DFT results

Task: estimate the LAK on r2SCAN geometries result for an O atom (bonded to 2 In and 2 Ga; 3.06 Å from the defect) at interstitial H (charge -1; as a hydroxyl; nearest metals In at 2.6 Å, Ga at 2.6 Å, Ga at 2.8 Å, In at 2.8 Å and In at 3.1 Å) in amorphous In-Ga-Zn oxide (In:Ga:Zn = 10:1:1) (remark: such values missed their lab check; a learned potential made the glass; it may ionize in a larger cell; metals trap two of the electrons, and in HSE06 such forms are almost never as stable as charge +1; includes a lasting rearrangement of the glass).
Answer: quadrupole coupling C_Q of ¹⁷O -2.11 MHz

Q: What does ωB97X-D3(BJ) give for gaseous CoFCl2⁻ (quartet, anion of: dichlorofluorocobalt)?
A: The Co-F distance is 1.826 Å, the Co-Cl distance (center to ligand) is 2.234 Å, the Cl-Co-Cl angle is 121 degrees and the Cl-Co-F angle is 119 degrees.

Q: What does PBEsol (partly with r2SCAN force constants) + T-matrix and Boltzmann transport give for a Na_i center in zincblende Ge0.5Si0.5 (single-mode RTA at T = 300 K, ordered approximant, net defect charge +1 e, 1×10²⁶ defects/m³, e-ph scattering omitted) (remark: the same calculation in r2SCAN missed its lab check on dopants that give free carriers; the real, disordered material conducts heat much less well)?
A: The phonon frequency (below which 50% of the heat is carried) is 1.6 THz and the phonon mean free path (below which 50% of the heat is carried) is 1000 nm.

Task: estimate the rev-vdW-DF2 result for an adlayer of Cp on Sc/Si-terminated ScSi(010) (axes c < a < b) (supercell area of 1.6 nm²) (remark: at best metastable in rev-vdW-DF2; a forced packing, past saturation).
Answer: work function (6.9 per nm²) 3.80 eV and mean Bader charge per adsorbate (6.9 per nm²) -0.35 e